Calculated properties

bare TiN(100), reaction WCl5 → WCl4* + Cl* at a full inhibitor layer of aniline (bound by aniline → C6H6N* + ½ H2; 4.5 per nm²), 1.78 nm² cell
functional: r2SCAN+rVV10
length of the reacting W–Cl bond in the transition-state structure: 3.07 angstrom
length of the reacting Cl–Ti bond in the transition-state structure: 2.44 angstrom

bare W(110), reaction WCl5 → WCl4* + Cl* at a full inhibitor layer of acetic acid (bound by AcOH → C2H3O2* + ½ H2; 7.4 per nm²), less one molecule per cell,, 1.48 nm² cell
functional: r2SCAN+rVV10
remark: the inhibitors move aside, over an unknown barrier
min of the two reacting W-Cl distances at the TS: 2.55 angstrom
longer reacting W-Cl distance at the transition state: 2.92 angstrom